Calculated properties

Sr7Cu16HgO24 [Pmm2] | r2SCAN+U | energetic preference for ferromagnetism over the lowest-lying alternative ordering -157.3 meV per magnetic atom
Y2Co2O7 [Fd-3m] | r2SCAN | energetic preference for ferromagnetism over the lowest-lying alternative ordering -9 meV per magnetic atom
Co2Mn4O11 [P-1] | r2SCAN+U | energetic preference for ferromagnetism over the lowest-lying alternative ordering -15 meV per magnetic atom
ferric molybdate [Pbcn] | r2SCAN+U | energetic preference for ferromagnetism over the lowest-lying alternative ordering -7 meV per magnetic atom
CuHf3V8O24 [P-1] | HSE06 | energetic preference for ferromagnetism over the lowest-lying alternative ordering -12 meV per magnetic atom
ScNbFeAl3 [R-3m] | r2SCAN | energetic preference for ferromagnetism over the lowest-lying alternative ordering 71 meV per magnetic atom
NiAl2Te4 [R-3m] | r2SCAN+rVV10 | energetic preference for ferromagnetism over the lowest-lying alternative ordering -76 meV per magnetic atom
LiMg4CoF12 [P21212] | r2SCAN (remark: the magnetic order is undecided) | energetic preference for ferromagnetism over the lowest-lying alternative ordering -1 meV per magnetic atom
rhodium dioxide [Pnma] | r2SCAN+rVV10 | energetic preference for ferromagnetism over the lowest-lying alternative ordering -13 meV per magnetic atom
gadolinium oxide [R-3m] | r2SCAN | energetic preference for ferromagnetism over the lowest-lying alternative ordering -5 meV per magnetic atom
Cs3Rb2Ti8O18 [Pm] | r2SCAN (remark: the magnetic order is undecided) | energetic preference for ferromagnetism over the lowest-lying alternative ordering -0.4 meV per magnetic atom
Mn4GeSi [P4mm] | r2SCAN | energetic preference for ferromagnetism over the lowest-lying alternative ordering -26 meV per magnetic atom
NiAlCrO4 [Imma] | r2SCAN+U | energetic preference for ferromagnetism over the lowest-lying alternative ordering -46 meV per magnetic atom
MnTiV4O14 [R-3] | r2SCAN+U | energetic preference for ferromagnetism over the lowest-lying alternative ordering -4 meV per magnetic atom
Ni5OF8 [P-1] | r2SCAN+U | energetic preference for ferromagnetism over the lowest-lying alternative ordering -16.9 meV per magnetic atom
Sr2LaV2O7 [Cmcm] | r2SCAN | energetic preference for ferromagnetism over the lowest-lying alternative ordering -14 meV per magnetic atom
AlMo31O48 [R3] | r2SCAN+U | energetic preference for ferromagnetism over the lowest-lying alternative ordering -210 meV per magnetic atom
YMnFeO4 [C2/m] | r2SCAN | energetic preference for ferromagnetism over the lowest-lying alternative ordering -199 meV per magnetic atom
Mo20FeSi42 [P2] | r2SCAN | energetic preference for ferromagnetism over the lowest-lying alternative ordering -12.9 meV per magnetic atom
Co4Ni4PtAl [Cmmm] | r2SCAN | energetic preference for ferromagnetism over the lowest-lying alternative ordering 9 meV per magnetic atom
RbSr5Cr8P8 [P4/mmm] | r2SCAN+rVV10 | energetic preference for ferromagnetism over the lowest-lying alternative ordering -184 meV per magnetic atom
NiAl2TiO6 [R3] | r2SCAN+U | energetic preference for ferromagnetism over the lowest-lying alternative ordering -1 meV per magnetic atom
Ca2La2Mn2O9 [P321] | HSE06 (remark: the magnetic order is undecided) | energetic preference for ferromagnetism over the lowest-lying alternative ordering -3 meV per magnetic atom
Sr5Ru8O24(O2)2 [P-1] | r2SCAN | energetic preference for ferromagnetism over the lowest-lying alternative ordering -199.1 meV per magnetic atom